DFT results

- Sc7InN8 (space group Pmmm), C substituting for N (site 2 of 5), on 1 of 16 sublattice sites: r²SCAN+D3(BJ)-ATM (remark: doubtful: the moment doesn't fit the electron count, so bands are partly filled on this k-mesh) calculated max. energy gap near E_F 0.294 eV, calculated E_gap (HOMO-LUMO) 0.000 eV
- NaAlP2Se6 (space group C2), nanosheet, 3 monolayers: HSE12 ionization potential (IP) 6.9 eV
- TlMnAsI6 (space group P312), neutral I vacancy, supercell size: 27 atoms: DFT-LDA calculated E_gap (HOMO-LUMO) 0.235 eV
- Mg6S5Se (space group C2/m): SCAN+rVV10 volume 18 Å^3/atom
- Ba2SrUO6 (space group R-3), neutral Ba vacancy, 30-atom cell, from the pure elements: DFT (r2SCAN) (remark: doubtful: it includes the strain energy of another functional's geometry) energy of formation 9.0 eV
- ilmenite-type ZnTiO3, Cd substituting for Zn, doped with 12.5% cadmium: HISS calculated max. energy gap near E_F 5.646 eV, calculated E_gap (HOMO-LUMO) 5.646 eV [measured: undoped ZnTiO3 (R-3): band gap 3.1 eV]
- Ga4SbP3 (space group P63mc): DFT-LDA (remark: doubtful: it includes the strain energy of another functional's geometry) ΔE_mix vs. P63mc GaP and P63mc GaSb 33.42 meV per atom
- Bi4Sb2Se4S2Te3 (space group P-1): vdW-DF-C09 (remark: doubtful: it includes the strain energy of another functional's geometry) ΔE_mix vs. P-1 Bi6Se4S2Te3 and P-1 Sb6Se4S2Te3 -4.475 meV per atom